{"compound": "3C-SiC", "space_group": "F-43m", "system": "La on Si's site", "method": "hybrid DFT (HSE06)", "remark": "this charge state isn't settled", "dNN(La–C) at q = +2 [angstrom]": 2.29, "magnitude of the La displacement from its lattice site for defect charge +2 [angstrom]": 0.23}
{"compound": "diamond (carbon)", "system": "substitutional La", "method": "DD-RSH-CAM", "dNN(La–C) at q = +2 [angstrom]": 1.92, "magnitude of the La displacement from its lattice site for defect charge +2 [angstrom]": 0.31, "dNN(La–C) at q = +1 [angstrom]": 1.89, "magnitude of the La displacement from its lattice site for defect charge +1 [angstrom]": 0.33, "dNN(La–C) at q = 0 [angstrom]": 1.95, "magnitude of the La displacement from its lattice site for defect charge 0 [angstrom]": 0.22}